Simulation summary

When zinc monoselenide (P63mc, hexagonal) is calculated with r²SCAN+rVV10, the electrons' distance to the next band at their edge is 0.91 eV, the holes' least distance to the next band, among the states near their edge is 0.00 eV, the hole mass in the lightest direction is 0.92 mₑ, the hole mass in the heaviest direction is 1.14 mₑ, the distance from the holes' edge to the other spin's is 0.00 eV and the holes' distance to the next band at their edge is 0.00 eV. Measurements on ZnSe (phase not stated) find a hole mass of 0.6 m_e (300 K, zincblende and wurtzite not distinguished).